Computed values

## LaNi2Rh3 (P6/mmm)
r2SCAN meta-GGA results
lowest principal value of ρ_e-ph at room temperature from r2SCAN with any correction for spin-orbit interaction: 24.78 μΩ cm

## GaCuSeS (I2_12_12_1)
r²SCAN+rVV10 results
crystal density: 5.10 g/cc
ΔE vs. competing phases: 8 meV atom⁻¹
cohesive energy (E_coh): 3.86 eV/atom